Task: estimate the r²SCAN with spin-orbit coupling result for 1T-titanium disulfide.
Answer: valley splitting energy at the top of the valence band with the r2SCAN meta-GGA 0.000 meV

Task: estimate the r²SCAN with spin-orbit coupling result for Bi3O3(OH)S in No. 36.
Answer: valley splitting energy at the top of the valence band with the r2SCAN meta-GGA 0.000 meV

Task: estimate the r²SCAN with spin-orbit coupling result for Tl2AgCuTe2 in Pmn21.
Answer: valley splitting energy at the top of the valence band with the r2SCAN meta-GGA 0.000 meV

Q: What does r²SCAN with spin-orbit coupling give for TaRhSn in No. 216?
A: The valley splitting energy at the top of the valence band with the r2SCAN meta-GGA is 0.000 meV.

Q: What does r²SCAN with spin-orbit coupling give for Rb2NiBr6 in Fm-3m?
A: The valley splitting energy at the top of the valence band with the r2SCAN meta-GGA is 0.000 meV.

Task: estimate the r²SCAN with spin-orbit coupling result for TlBiCdTe3 in No. 160.
Answer: valley splitting energy at the top of the valence band with the r2SCAN meta-GGA 0.000 meV

Q: What does r²SCAN with spin-orbit coupling give for CsLu2BiSe6 in Cm?
A: The valley splitting energy at the top of the valence band with the r2SCAN meta-GGA is 12 meV.

Q: What does r²SCAN with spin-orbit coupling give for BiGaO3 in No. 161?
A: The valley splitting energy at the top of the valence band with the r2SCAN meta-GGA is 23 meV.

Q: What does r²SCAN with spin-orbit coupling give for yttrium orthoaluminate perovskite?
A: The valley splitting energy at the top of the valence band with the r2SCAN meta-GGA is 0.000 meV.

Q: What does r²SCAN with spin-orbit coupling give for Cu2WO4 in No. 42?
A: The valley splitting energy at the top of the valence band with the r2SCAN meta-GGA is 0.000 meV.

Task: estimate the r²SCAN with spin-orbit coupling result for YNbPd2Sn2 in No. 122.
Answer: valley splitting energy at the top of the valence band with the r2SCAN meta-GGA 0.000 meV

Task: estimate the r²SCAN with spin-orbit coupling result for Tl2HgSnTe4 in No. 121.
Answer: valley splitting energy at the top of the valence band with the r2SCAN meta-GGA 0.000 meV